First-principles data

| compound | space group | functional | mean interatomic distance between palladium and its 5 nearest neighbouring atoms [Å] | mean interatomic distance between platinum and its 5 nearest neighbouring atoms [Å] |
|---|---|---|---|---|
| Ge4La6PdPt3 | C2 | r²SCAN | 2.755 | 2.748 |
| PdPtNi3GeSi3 | Pm | r²SCAN | 2.531 | 2.504 |